DFT results

Formula & System & Functional & Remark & Energy relative to bulk rutile (P42/mnm) and isolated HF at 0 K [meV per cation] & E$_{rel}$ of the parent bulk (ref. bulk rutile, P42/mnm) [meV per cation] \\
\hline
I41/amd TiO$_{2}$ (anatase) as a freestanding (112) slab 6 cation layers thick & 3 HF(ads) per side per cell, cell area 29 Å² & LDA on r2SCAN+rVV10 geometries & not checked against measurements; these methods wrongly put other TiO2 phases below rutile & -430.9 & -35.8 \\